{"formula": "Al2 La1 Pt1 Si1", "sg": "I4mm", "xc": "r²SCAN", "lightness (L*)": 78, "redness (a*)": -1, "yellowness (b*)": 1, "C* (CIELAB color)": 2}
{"formula": "Al1 Co2 Fe1", "sg": "P4/mmm", "xc": "r²SCAN", "lightness (L*)": 81, "redness (a*)": -4, "yellowness (b*)": 5, "C* (CIELAB color)": 6}
{"formula": "YSc2Al3", "sg": "P4/mmm", "xc": "r²SCAN", "lightness (L*)": 82, "redness (a*)": -2, "yellowness (b*)": 5, "C* (CIELAB color)": 5}
{"formula": "Ga1 Mn3 Ti4", "sg": "Pmmm", "xc": "r²SCAN", "lightness (L*)": 73, "redness (a*)": 2, "yellowness (b*)": -2, "C* (CIELAB color)": 3}
{"formula": "Ba2 Ir1 Nd1 O6", "sg": "Fm-3m", "xc": "r²SCAN", "lightness (L*)": 49, "redness (a*)": 0.00, "yellowness (b*)": -13, "C* (CIELAB color)": 13}
{"formula": "Co1 Fe4 Rh1 Si2", "sg": "P-4m2", "xc": "r²SCAN", "lightness (L*)": 81, "redness (a*)": 0.00, "yellowness (b*)": 4, "C* (CIELAB color)": 4}
{"formula": "Pt6 Sc1 Zn5", "sg": "Cmmm", "xc": "r²SCAN", "lightness (L*)": 77, "redness (a*)": 0.00, "yellowness (b*)": -1, "C* (CIELAB color)": 1}
{"formula": "HfCuB", "sg": "Cmcm", "xc": "r²SCAN", "lightness (L*)": 74, "redness (a*)": 3, "yellowness (b*)": 1, "C* (CIELAB color)": 3}
{"formula": "MnNi4Pt", "sg": "Cmmm", "xc": "r²SCAN", "lightness (L*)": 83, "redness (a*)": 2, "yellowness (b*)": 5, "C* (CIELAB color)": 5}
{"formula": "SnSbF6", "sg": "Fm-3m", "xc": "r²SCAN", "lightness (L*)": 26, "redness (a*)": -16, "yellowness (b*)": -4, "C* (CIELAB color)": 16}
{"formula": "Al3 Ni2 V1", "sg": "P4/mmm", "xc": "r²SCAN", "lightness (L*)": 79, "redness (a*)": -1, "yellowness (b*)": 4, "C* (CIELAB color)": 4}
{"formula": "V3W3B4", "sg": "Amm2", "xc": "r²SCAN", "lightness (L*)": 80, "redness (a*)": -1, "yellowness (b*)": 6, "C* (CIELAB color)": 6}